compound; space group; case; functional; remark; axial ⁹¹Zr hyperfine coupling b (A∥ = a + 2b) [MHz]
monoclinic ZrO2; No. 14; Be_Zr, charge -1, spin 1/2, about C1 symmetry, nucleus: Zr with 7 O at 2.03 to 2.29 Å, 4.25 Å from the atom with the most spin; r2SCAN on HSE06 geometries; "this charge is never the stable one; the isotropic part lacks core polarization; in a test radical the isotropic part was over 25% off the all-electron value"; -5.97